Crystal  Case  Method  Spin population summed over all C atoms [electrons]  Spin population summed over all Cl atoms [electrons]  Spin population summed over all Sc atoms [electrons]  Spin population summed over all Si atoms [electrons]
4H-silicon carbide  scandium–chlorine defect pair (Sc_Si–Cl_C), 4H crystal, complex on hexagonal (h) carbon and cubic (k) silicon sites, Q = -1, electron spin 1/2, roughly C1 geometry  HSE  0.27  0.03  0.01  0.70